| Crystal | Symmetry | Case | Theory | Remark | Result |
|---|---|---|---|---|---|
| ferroelectric lithium metatantalate | - | substitutional In impurity at the Ta site (In_Ta) | HSE06 | - | highest stable charge state 4 e; lowest value of q among the stable charge states -2 e |
| hafnium zirconate (HfZrO4) | Cmmm, orthorhombic | substitutional Er impurity at the Zr site (Er_Zr) | r²SCAN with HSE06 band edges | a further charge may be stable; this method missed its lab check | highest stable charge state 0.00 e; lowest value of q among the stable charge states -1 e |
| aluminium arsenide (AlAs) | - | substitutional La impurity at the Al site (La_Al) | DD-RSH-CAM | - | highest stable charge state 1 e; lowest value of q among the stable charge states 0.00 e |
| In4AsP3 | P-43m, cubic | B interstitial (B_i), ordered alloy | r²SCAN+rVV10 with HSE06 band edges | a charge may not be stable; a lower state may be missing; a further charge may be stable | highest stable charge state 3 e |